O interstitial defect in a low-density amorphous InGaZnO4 network (5.24 g cm⁻³), at a site where it rests at charge 0 as a peroxide ion, with O bonded to Ga at 1.87 Å, Zn at 2.11 Å, and O bonded to Ga at 1.91 Å, In at 2.54 Å; DFT-r2SCAN (remark: a learned potential made the glass; not checked against measurements, and a related check on crystals missed; a single hole may be bound too weakly; one site in one model; a lower form of another sort isn't counted; the holes would rather be in the valence band); effective correlation energy U -0.88 eV